DFT results

PBE gives a sheet of MoSe2 (+1.5% biaxial strain in its plane) an ionization energy of 5.40 eV.
PBEsol predicts that a two-dimensional structure of GeBiInTe4 (uniaxial ε = -1.2% along the shortest lattice translation) (remark: doubtful: the cells may differ in a second way, such as a distortion that only some of them made, so their differences needn't come from the stated change) has an ionization energy of 5.22 eV.
r2SCAN gives a two-dimensional structure of GeO an ionization energy of 5.98 eV.
LDA predicts that a two-dimensional structure of Si3C5 (remark: doubtful) has an ionization energy of 5.15 eV.
PBEsol gives a two-dimensional structure of SnSb2Te4 (ε_biax = +3% in plane) an ionization energy of 5.10 eV.
r2SCAN gives a two-dimensional structure of ZrSn2Se6 an ionization energy of 6.18 eV.
HSE06 predicts that a sheet of GeSb2Te4 (-2% biaxial strain in its plane) (remark: doubtful) has an ionization energy of 4.52 eV.
PBE gives a sheet of WMoS4 an ionization energy of 5.73 eV.
PBEsol+D3 predicts that a sheet of In3GaTe4 (+3% biaxial strain in its plane) has an ionization energy of 5.31 eV.
WC predicts that a two-dimensional structure of CuTe2Cl (ε_biax = +1.2% in plane) has an ionization energy of 5.07 eV.
MS2 predicts that a two-dimensional structure of HfS2 has an ionization energy of 6.63 eV.
HSE06 predicts that a two-dimensional structure of Bi2Te3 has an ionization energy of 5.63 eV.